Calculated properties

Crystal  Space group  Case  Theory  Remark  Result
bare molybdenum (110) substrate  -  band of the symmetric Mo-Si stretch of SiH bonded to four Mo (one mode per cell) at the reacting site after the step SiH2* → SiH* + H* (earlier: SiH4 dissociates at its bond to H, then the fragment gives H to the face), cell covering 1.1 square nanometres  DFT (PBEsol)  the product may have lower forms  average length of the stretching bonds 2.568 Å
prereaction complex for gas-phase formation of Si(CH3)(OH)3 and CH4 from Si(CH3)2(OH)2 and H2O by protonolysis  -  multiplicity: singlet  ωB97X-D3(BJ)  -  d(Si–C) for the bond broken by the reaction 1.86 Å; Mayer bond order (MBO) of the Si–C bond cleaved during the reaction 1.14; d(H–O) for the bond broken by the reaction 0.97 Å; Mayer bond order (MBO) of the H–O bond cleaved during the reaction 0.97; d(Si–O) for the bond formed by the reaction 3.28 Å; MBO of the Si–O bond that forms in the reaction 0.05
SiH3Cl* → SiH3* + Cl* step on CsCl-type RuSi(110) with Ru/Si termination and a CO precoverage of 6.2 nm⁻²  -  0.97 nm² of surface per periodic cell  RPBE//rev-vdW-DF2  -  apparent activation energy relative to the gas-phase reactant 1.03 eV; transition-state energy relative to that on the clean surface, both referenced to the gas phase 0.95 eV
bare Rh(111) slab  -  O atom (bonded to H and C, and to Rh of the surface) of intact adsorbed tBuOH, areal coverage of 1.01 per square nanometer  PBEsol ΔSCF on r2SCAN+rVV10 geometries  its lab check passed, but had no case like this  O 1s core-level binding energy (CLBE, Fermi-level reference, aligned to one measured peak) 532.56 eV
a-InGaZnO (In:Ga:Zn = 1:1:2)  -  O atom (bonded to 1 In and 3 Zn; 3.91 Å from the defect) at interstitial H (charge -1; as a hydroxyl; nearest metals Zn at 2.4 Å, Zn at 2.5 Å, Zn at 2.6 Å, Zn at 2.7 Å and In at 2.8 Å)  HSE06 on r2SCAN geometries  such values missed their lab check; a learned potential made the glass; it may ionize in a larger cell; metals trap two of the electrons, and in HSE06 such forms are almost never as stable as charge +1  electric quadrupole coupling constant C_Q of the O-17 nucleus 4.27 MHz
one Cl atom replacing one O atom in amorphous In-Ga-Zn oxide (In:Ga:Zn atomic ratio 1:3:2)  -  nearest neighbors of the original O atom: Ga (1.85 Å), In (2.06 Å), In (2.12 Å), Zn (2.47 Å)  DD-PBE0  a learned potential made the glass; not checked against measurements; one site in one model  Fermi level, counted upwards from the conduction band minimum, at which the ion takes two electrons and parts into a neutral O vacancy and a distant ion (charge +1) -0.79 eV
molybdenum hemicarbide  #60  Ir dopant on a Mo site, element-rich limits at μ_i = μ_i(pure element) or where a vacancy formation energy reaches zero, other compounds neglected  optB86b-vdW on r2SCAN geometries  not checked against measurements  Ir impurity formation energy in the Mo-rich limit, referenced to bulk Ir 1.22 eV; Ir impurity formation energy in the C-rich limit, referenced to bulk Ir 0.94 eV
diamond cubic Si  Fd-3m  Au on Si's site next to Ga on Si's site, charge -1, spin 1/2, about Cs symmetry, nucleus: Si with 3 Si at 2.32 to 2.36 Å and 1 Au at 2.36 Å, 4.1 Å from the atom with the most spin  r2SCAN on HSE06 geometries  -  Voronoi spin population of the atom -0.001 electrons
Ru(EtCp)2 adsorbed on Ru(0001) precovered with 3.8 CO per nm²  -  1.59 nm² of surface per periodic cell  rev-vdW-DF2  -  shortest C-Ru distance (adsorbate C, surface Ru) 2.35 Å; max. C-C bond length (adsorbate) 1.53 Å; r_max(Ru–C), adsorbate-internal bonds 2.21 Å
O vacancy with added S near the amorphous SiO2/amorphous InGaZnO4 interface  -  0.3 Å deep in a-SiO2, measured from interface 1  HSE06 hybrid DFT  one site in one model; the passivant doesn't stay bonded at the defect; its depth differs with its charge  total spin magnetic moment (q = +4) 0.00 Bohr magnetons; minimum bond length at the S atom (S–O bond), charge state +4 1.594 Å; IAO charge of the S atom, charge state +4 0.92 e
amorphous In-Ga-Zn oxide (In:Ga:Zn = 3:2:1)  -  In atom (bonded to 5 O and 1 H; to 6 O without the defect; 2.15 Å from the defect) at an O vacancy holding one H (charge +1; as H on metal; the missing O was bonded to 4 In; nearest metals In at 2.0 Å, In at 2.2 Å, In at 2.2 Å, In at 2.3 Å and Ga at 3.3 Å)  r2SCAN meta-GGA  not checked against measurements; a learned potential made the glass; without the cell's charged background, about 0.2 eV higher per unit of positive charge; with the core hole its sign may differ  initial-state ΔBE(In 1s) vs. the In mean in the defect-free film 0.42 eV; initial-state In 1s core-level binding energy shift relative to the same atom in the defect-free structure 0.41 eV
pristine (10-10) face of GaN  -  ordered monolayer of the carboxylic acid C11H5F17O2 (R-COOH → RCOO* + H*, R = 1H,1H,2H,2H-perfluorodecyl, H* on a surface anion), coverage 3.04 molecules nm⁻², 1 per surface cell  r2SCAN+rVV10 on rev-vdW-DF2 geometries  not checked against measurements  grafting energy per molecule from the vapour onto the ungrafted surface (favourable when negative) -4.67 eV
SiO2/Si0.5Ge0.5(001) interface with the Si0.5Ge0.5 strained to Si  -  Si dangling bond (backed by two Si and one Ge, a centre of the Pb family) near the interface, 0.9 Å into the Si0.5Ge0.5 from interface 1, total charge 0, reaction: Si• + HCl → Si-Cl + H  LC-ωPBE  one path at one site in one model; the released atom ends up bonded, not free; not checked against measurements  formation energy of the initial state from the neutral dangling bond and gas-phase HCl 0.56 eV
a-InGaZnO (In:Ga:Zn = 2:1:3)  -  Zn atom (bonded to 4 O and 1 H; to 5 O without the defect; 1.69 Å from the defect) at interstitial H (charge -1; as H on metal; nearest metals Zn at 1.7 Å, Zn at 1.7 Å, Zn at 2.5 Å, Zn at 2.7 Å and In at 3.0 Å)  r2SCAN meta-GGA  such values missed their lab check; a learned potential made the glass; usually not the lowest form at this charge; includes a lasting rearrangement of the glass  ⁶⁷Zn NQCC (C_Q) -10.7 MHz; quadrupole asymmetry parameter η 0.47
Dy2O3  Ia-3  Ni on Dy's site, on the 8a site with 6 O neighbours at a mean 2.28 Å, in the growth that favours it most, with chemical potentials relative to the elements of -1.39 eV for Ni and -7.83 eV for Dy  r2SCAN with HSE06 band edges  the guest's 4f shell is frozen; not checked against measurements  E_f(q = +1, E_F = E_VBM) 0.59 eV; E_f(q = 0, E_F = E_VBM) 2.22 eV; E_f(q = -1, E_F = E_VBM) 4.09 eV; E_f(q = -2, E_F = E_VBM) 8.81 eV; E_f(q = -3, E_F = E_VBM) 13.91 eV; formation energy (E_F = E_g/2) 1.36 eV
amorphous gallium-zinc oxide (1:1 Ga:Zn)  -  Zn atom (bonded to 4 O at 1.86 to 2.11 Å), defect-free quenched configuration #4  r2SCAN meta-GGA  such values missed their lab check; a learned potential made the glass  ⁶⁷Zn NQCC (C_Q) -32.5 MHz; quadrupole asymmetry parameter η 0.57
reaction Ti(N(CH3)2)3(Cp)* + H* → Ti(N(CH3)2)3* + CpH* on N/Ti-terminated TiN(100)  -  -  harmonic transition-state theory on r2SCAN+rVV10//rev-vdW-DF2  the same calculation in rev-vdW-DF2 missed its lab check on barriers; the path may rise further; a lower path, on which other bonds change too, may exist; only an estimate, as no saddle converged  log₁₀(k_1/s⁻¹), forward step, per site with θ = 1 for each adsorbed reactant, T = 200 °C -12.4; log₁₀(k_1/s⁻¹), forward step, per site with θ = 1 for each adsorbed reactant, T = 300 °C -7.3; log₁₀(k_1/s⁻¹), forward step, per site with θ = 1 for each adsorbed reactant, T = 400 °C -3.7
cobalt monosilicide  #198  freestanding 0.76 nm (111) film, top surface Co-terminated (cut 0.71 Å above the next Si layer), bottom surface different, 12 atomic layers, ordered O coverage of 3 nm⁻² on top only, 300 K, I ∥ [10-1]  PBEsol on rescaled r2SCAN geometries  not checked against measurements; functionals differ widely on its moments; another spin state competes  G_ball/W 2.58 G₀/nm; G_ballistic/A 0.263 ×10¹⁵ S/m²; ballistic conductance per area normalized to the bulk value 3.46; conductivity normalised by its bulk value at the same constant τ 2.12; majority-spin fraction of the ballistic conductance 45 %; ballistic conductance normalised by that of the bare film for the same transport direction 0.936
transition state for the gas-phase protolysis reaction WBr5 + CH3OH → W(CH3O)Br4 + HBr  -  reaction path with 2S+1 = 2  ωB97X-D3(BJ)  -  H···Br separation in the nascent bond 1.57 Å; MBO(H···Br) for the bond being formed 0.69
hydroxylated (-111) face of monoclinic-phase HfO2 with singly coordinated OH at 2.3 nm⁻² and bridging OH at 2.3 nm⁻²  -  band of the Hf-O stretch of OH bonded to two Hf (the lower in wavenumber of 2 such; one mode per cell) at the reacting site before the step O-HfCl3* + H2O → O-HfCl2(OH)* + HCl (earlier: HfCl4 binds at O-H and loses Cl as HCl), cell covering 1.3 square nanometres  rev-vdW-DF2  -  average length of the stretching bonds 2.159 Å
gaseous Ir(C5Me5)(C2H4)  -  name: (ethylene)(pentamethylcyclopentadienyl)iridium  binary-encounter-Bethe (BEB) theory on G0W0 levels//ωB97X-D3(BJ)  not checked against measurements  rate coefficient for ionization by electron impact (Maxwell–Boltzmann distribution, k_BT_e = 2 eV) 3e-15 m³/s; rate coefficient for ionization by electron impact (Maxwell–Boltzmann distribution, k_BT_e = 3 eV) 1.6e-14 m³/s; rate coefficient for ionization by electron impact (Maxwell–Boltzmann distribution, k_BT_e = 5 eV) 7.8e-14 m³/s; rate coefficient for ionization by electron impact (Maxwell–Boltzmann distribution, k_BT_e = 10 eV) 3.4e-13 m³/s
the reaction AlH2(CH3O)* → AlH2* + CH3O* on Al-terminated D023-ZrAl3(110)  -  -  optB88-vdW//rev-vdW-DF2  the same calculation in rev-vdW-DF2 missed its lab check  E_a from the adsorbed reactant 0.73 eV; apparent activation energy relative to the gas-phase reactant -1.75 eV
Zn2SnO4 (P4122) with 3.12% F substitution for O (1.5×10²¹ cm⁻³)  -  ordered neutral dopant array, site next to 3 zinc and 1 tin atoms, undoped r2SCAN cell, site symmetry 1, no spin-orbit coupling  LAK on r2SCAN geometries  not checked against measurements; another form is close in energy, and other methods may prefer it  energy of the lowest VBM-derived level in the doped crystal relative to the undoped VBM -0.212 eV; VBM spectral weight (lowest split component) 8 %; shift of the second-lowest VBM sublevel (doped − undoped) -0.032 eV; spectral weight in the next-to-lowest level arising from valence band edge splitting 40 %; doping-induced shift of the third-lowest split valence band edge level 0.023 eV; spectral weight of the third-lowest component of the split valence band edge 37 %
amorphous indium-gallium oxide (1:1 In:Ga)  -  36 Ga atoms, defect-free quenched configuration #5  HSE06 on r2SCAN geometries  such values missed their lab check; a learned potential made the glass  mean absolute ⁷¹Ga quadrupolar coupling constant C_Q over all sites 16.8 MHz; mean absolute ⁷¹Ga C_Q of the 23 GaO4 sites 18.1 MHz; mean absolute ⁷¹Ga C_Q of the 11 GaO5 sites 15.1 MHz